formula & space group & system & observed & functional & remark & result \\
\hline
F6 Fr2 Lu1 Rb1 (1 1 0) surface & Fm-3m & 6.8-Å-thick slab & - & PBEsol & - & ionization potential 6.20 eV \\
Cu1 La1 Pd1 Sn2 & P2$_1$/m & - & - & PET-OMat-S (machine-learned potential) & - & formation energy -0.66 eV/atom \\
Al6 Cu1 Ni2 Pt3 & Cmmm & neutral Al vacancy (VAl) (next to 6 Al, 4 Ni and 4 Pt), 24 atoms per supercell & - & AM05 & - & mean density of states in a window of roughly ±0.4 eV centred on E$_F$ 0.379 states/eV per atom \\
Ge1 Si2 Sn3 & Cm & In dopant on a Sn site (InSn) (site 2 of 6), on 1 of 18 sublattice sites & - & LDA & doubtful: it includes the strain energy of another functional's geometry & ΔE$_{sub}$ 0.32 eV \\
polar orthorhombic hafnium oxide (1 1 0) surface & Pca2$_1$ & 10.9-Å-thick slab & HfO2 (phase not stated): electron affinity 2.7 eV & HISS & - & conduction band minimum below the vacuum level 1.31 eV \\
I5 K1 Rb4 (1 0 0) surface & I4/mmm & 10.2-Å-thick slab & - & r²SCAN & - & γ$_{surf}$ 0.19 J/m^2 \\
Ga1 N1 Nb3 & Cmcm & - & - & r²SCAN & - & formation energy -0.81 eV/atom \\
MgMoF6 & R-3 & neutral Mg-on-Mo antisite, 32-atom cell & - & MGGAC & - & mean density of states in a window of roughly ±0.4 eV centred on E$_F$ 0.270 states/eV per atom; spin polarization ratio near the Fermi energy 94.93 %; total magnetization of the cell 3.999 Bohr magnetons; largest local spin magnetic moment μ$_{spin}$ 1.186 Bohr magnetons \\
Rb2PdHg2Cl8 & C2/m & Se substituting for Cl (1-fold site), 1 in 16 & - & r²SCAN & - & ΔE$_{sub}$ 1.74 eV \\
Mg2CoZn3 & R-3m & neutral Mg-on-Co antisite, 24-atom cell & - & PBEsol+DMFT & - & largest paramagnetic-state d-shell local moment at long times 0.235 Bohr magnetons; highest instantaneous on-site magnetic moment of the d electrons 1.286 Bohr magnetons \\
As3 Ca5 & P6$_3$/mcm & Na dopant on a Ca site (NaCa) (14-fold site), on 1 of 20 sublattice sites & - & vdW-DF-cx & - & mean density of states in a window of roughly ±0.4 eV centred on E$_F$ 0.230 states/eV per atom \\
Pd5Cu2Sb & I4/mmm & - & - & r²SCAN & - & volume per atom 14.7 A^3/atom \\
Bi2 S4 Sb4 Te5 & - & Sn dopant on a Bi site (SnBi) (next to 2 S and 4 Te) in a sheet, on 1 of 4 sublattice sites & - & r²SCAN & doubtful: the moment doesn't fit the electron count, so bands are partly filled on this k-mesh & total magnetization of the cell 0.666 Bohr magnetons; largest local spin magnetic moment μ$_{spin}$ 0.091 Bohr magnetons \\
CdAs$_2$ (cadmium diarsenide) & I4$_1$22 & W dopant on a Cd site (WCd), on 1 of 8 sublattice sites & - & PBEsol+SOC & doubtful: the moment doesn't fit the electron count, so bands are partly filled on this k-mesh & total magnetization of the cell 1.091 Bohr magnetons; largest local spin magnetic moment μ$_{spin}$ 0.682 Bohr magnetons; maximum on-site orbital magnetic moment (absolute value) 0.049 Bohr magnetons \\
half-Heusler YbPdBi & - & - & - & HSE03 & - & mean density of states in a window of roughly ±0.2 eV centred on E$_F$ 0.757 states/eV per atom; average v$_F$ 4.360 10⁵ m/s \\
Y3Pd2 & P4/mbm & (100) surface, 3.8 Å film & - & r²SCAN & - & γ$_{surf}$ 1.28 J/m^2 \\
HgS (mercury sulfide) & P4$_2$/mnm & (1 0 1) facet, 14.4-Å-thick slab & bulk HgS (trigonal): band gap 2.0 eV (approximate value) & HSE06 & - & theoretical energy band gap 2.97 eV \\
Co3 Ir2 Pt1 & P4/mmm & - & - & PBEsol & - & volume per atom 12.4 A^3/atom \\
Ba2MnWO6 & I4/mmm & Ta substituting for W, 1 in 4 & - & HISS & not the ground state; doubtful & theoretical widest gap in the density of states around E$_F$ 1.947 eV \\
Nb2WTiC4 & R3m & (11-20) surface, 4.6 Å film & - & r²SCAN & - & work function 4.10 eV \\
Br1 Cs2 N3 & P4/mbm & - & - & PBEsol & - & theoretical energy band gap 4.05 eV \\
Sc3Pt2Ag3 & P31m & neutral Ag vacancy, 24-atom cell, from the pure elements & - & PET-OMAD-S (machine-learned potential) & - & formation energy E$_f$ 1.33 eV \\
C3 Si2 W1 (1 0 0) surface & Imm2 & 6.1-Å-thick slab & - & PBEsol & - & γ$_{surf}$ 2.08 J/m^2 \\
TiPd7 & I4/mmm & - & - & PBEsol & - & volume per atom 14.5 A^3/atom \\
Ba1 La2 Mg3 (1 0 1) surface & P4/mmm & 11.4-Å-thick slab & - & HSE06 & - & work function 2.83 eV \\
Ti2 W3 & - & film, in (0001) orientation,, roughly 9 Å in thickness, a {111} face of the cubic parent, outermost titanium substituted with germanium & - & LDA & - & mean density of states in a window of roughly ±0.2 eV centred on E$_F$ 0.891 states/eV per atom \\
As1 Mn1 S4 & C2/m & - & - & HSE06 & - & theoretical energy band gap 0.00 eV \\
Ge1 Si2 Sn2 & C2/m & - & - & r²SCAN & without LO-TO splitting & highest phonon wavenumber at q = 0 (without LO–TO splitting) 465 cm^-1 \\
Sc$_2$S$_3$ (scandium(III) sulfide) & C2/c & neutral Sc vacancy (VSc) (site 2 of 2), Sc-rich environment, 30 atoms per supercell & - & mBEEF & doubtful: it includes the strain energy of another functional's geometry & formation energy E$_f$ 9.18 eV \\
Al3 Hf2 Ti2 & Cmmm & neutral Al antisite on the Ti site (AlTi), 28 atoms per supercell & - & r²SCAN & - & displacement d$_{max}$ of the most displaced host atom 0.168 angstrom \\
Bi1 Pd4 Pt4 & I4/mmm & - & - & PET-MAD-S 1.6 (machine-learned potential) & - & lowest optical phonon frequency at Γ (imaginary shown as negative) 72.61 cm^-1 \\
C2 Ge4 Si5 Sn1 & P3m1 & neutral Ge vacancy (VGe) (site 2 of 4), 36 atoms per supercell & - & r²SCAN & - & average nearest-neighbor outward relaxation at the defect site -0.319 angstrom; displacement d$_{max}$ of the most displaced host atom 0.383 angstrom \\